DFT results

Compound, Space group, Functional, Mean density of states in a window of roughly ±0.4 eV centred on E_F [states/eV per atom], Frequency of the highest optical mode at Γ in the computed cell [cm-1], ΔE_mix vs. C2/m Ti₆C₃O₂ and C2/m Ti₆C₃S₂ [meV atom⁻¹]
monoclinic Ti₆C₃SO, C2, PBEsol, 0.428, 681.3, 58.39